First-principles data

When HNMe2 adsorbed on fluorinated bixbyite Y2O3(111), with 9.3 F per nm² (coverage 0.52 × 10¹⁴ cm⁻², molecular state) is calculated with r²SCAN+rVV10 (remark: one of several forms of this termination), the net Bader charge on the adsorbate is 0.07 e and the vacuum level shift on adsorption is -0.42 eV.
When SiHCl2 adsorbed on Si-terminated tetragonal MoSi2(112) precovered with 3.6 (Cp) per nm² (1.65 nm² cell) is calculated with rev-vdW-DF2 (remark: the layer rearranges into a higher form than its reference, and a lower one may exist; the search may have missed a lower arrangement of the layer), the net Bader charge on the adsorbate is -0.26 e, the work function change on adsorption is 0.21 eV and the highest harmonic wavenumber of the adsorbate is 2127 cm-1.
When CH3 adsorbed on an aluminum-terminated RuAl(100) slab precovered with 14.9 fluorine atoms per nm² (surface cell area 1.07 nm²) is calculated with rev-vdW-DF2 (remark: the surface itself rearranges), the net Bader charge on the adsorbate is -0.64 e, the work function change on adsorption is -0.24 eV and the highest harmonic wavenumber of the adsorbate is 3057 cm-1.
When SiH2CH3 adsorbed on a silicon-terminated TaSi2(10-12) slab precovered with 7.9 bromine atoms per nm² (surface cell area 1.53 nm²) is calculated with rev-vdW-DF2 (remark: the surface itself rearranges; the layer rearranges into a higher form than its reference, and a lower one may exist; the layer has a lower arrangement that the search missed; may include a further rebuilding of the surface), the net Bader charge on the adsorbate is 0.20 e, the work function change on adsorption is -0.29 eV and the highest harmonic wavenumber of the adsorbate is 3071 cm-1.
We ran rev-vdW-DF2 on HCO adsorbed on Ru(0001) precovered with 1.3 chd per nm² (1.59 nm² cell, chd: 1,3-cyclohexadiene) (remark: an adsorbed state may be short-lived; the search may have missed a lower arrangement of the layer) and found that its net Bader charge on the adsorbate is -0.51 e, its work function change on adsorption is -0.02 eV and its highest harmonic wavenumber of the adsorbate is 2812 cm-1.
We ran rev-vdW-DF2 on Al(hfac)(CH3) adsorbed on Al/Cu-terminated θ-CuAl2(101) (hfac: hexafluoroacetylacetonate) and found that its net Bader charge on the adsorbate is -1.14 e, its work function change on adsorption (one adsorbate per 1.88 nm²) is 0.17 eV and its highest harmonic wavenumber of the adsorbate is 3101 cm-1.
We ran r²SCAN+rVV10 on CF4 adsorbed on GaN(0001), with OH on three in four of the top Ga atoms and H2O on the rest (coverage 0.95 per nm², intact) (remark: the slab has an unscreened polarization field; the surface is metastable, as it has a lower form) and found that its net Bader charge on the adsorbate is -0.01 e and its vacuum level shift on adsorption is 0.01 eV.
When CH3CH(CH2)NC(CH3)NCH(CH3)CH3 on a NiSi(010) surface terminated by both Ni and Si atoms (indexed with b < a < c) is calculated with rev-vdW-DF2, the net Bader charge on the adsorbate is -1.53 e, the work function change on adsorption (one adsorbate per 1.73 nm²) is -1.04 eV and the highest harmonic wavenumber of the adsorbate is 3128 cm-1.